DFT results

Crystal	System	Method	Remark	Result
O vacancy decorated with NH near the interface of amorphous SiO$_{2}$ on amorphous InGaZnO$_{4}$	0.8 Å into the amorphous InGaZnO4 from interface 1	r2SCAN	one site in one model; not checked against measurements	energy released on binding a free NH radical (positive if bound), charge +1 throughout 4.69 eV; energy released on binding a free NH radical (positive if bound), charge 0 throughout 6.32 eV
O vacancy decorated with NH near the interface of amorphous HfO$_{2}$ on amorphous In$_{2}$O$_{3}$	1.0 Å into the amorphous HfO2 from interface 1	r2SCAN	one site in one model; a lower structure may be missing; the passivant doesn't stay bonded at the defect; its depth differs with its charge; not checked against measurements	E$_{bind}$(NH) (relative to the isolated radical, Fermi energy at the VBM of amorphous In$_{2}$O$_{3}$, positive if exothermic) 3.77 eV; NH binding energy E$_{b}$ (vs. free radical, positive = bound, E$_{F}$ at a-In$_{2}$O$_{3}$ midgap) 2.69 eV
O vacancy decorated with NH near the interface of amorphous Al$_{2}$O$_{3}$ on amorphous InGaZnO$_{4}$	6.4 Å into the amorphous InGaZnO4 from interface 1	r2SCAN	one site in one model; the defect moves or rebonds away from this site; a lower structure may be missing; the passivant doesn't stay bonded at the defect; includes a wider rearrangement of the stack; not checked against measurements	E$_{bind}$(NH) (relative to the isolated radical, Fermi energy at the VBM of amorphous InGaZnO$_{4}$, positive if exothermic) 3.01 eV; NH binding energy E$_{b}$ (vs. free radical, positive = bound, E$_{F}$ at a-InGaZnO$_{4}$ midgap) 1.50 eV